First-principles data

- the second intermediate in the aqueous cleavage of the Sn-O bond of Sn(OH)3-OZn(OH)(H2O)2 (a cluster model of an oxide of In, Ga, Zn or Sn, such as IGZO or ITO) by oxalic acid, 3 further explicit waters, etchant at 1 mol/L, a path on which the metal first binds the new group; at this point: with the bond whole and a new group other than water on the metal: B3LYP-D4/C-PCM Sn–O(leaving group) distance 2.069 Å
- the first transition state in the aqueous cleavage of the Sn-O bond of Sn(CH3)2(OH)-OSn(OH)2CH3 (a cluster model of a tin-oxo resist) by F⁻, 3 further explicit waters, etchant at 1 mol/L, a path on which the metal first binds the new group; at this point: Sn-F forms and Sn-O breaks: B3LYP-D4/C-PCM Sn–O(leaving group) distance 2.068 Å, magnitude of the imaginary vibrational frequency 59 cm-1, Sn···F distance for the bond being formed 3.035 Å, entering group–reaction centre–leaving group angle 56 °